First-principles data

formula  system  theory  Mo–Cl separation for the bond that undergoes scission in the reaction [Å]  Mo–Cl Mayer BO (bond cleaved in the reaction)  H–N separation for the bond that undergoes scission in the reaction [Å]  H–N Mayer BO (bond cleaved in the reaction)  r_Mo–N (bond formed during the reaction) [Å]  bond order (Mayer) of the Mo–N bond formed on going from reactants to products
MoOCl$_{3}$·(CH$_{3}$)$_{3}$CNH$_{2}$ reactant complex preceding gas-phase protolysis to MoO((CH$_{3}$)$_{3}$CNH)Cl$_{2}$ + HCl  in the doublet electronic state  ωB97X-D3(BJ)  2.32  0.94  1.02  0.94  2.23  0.48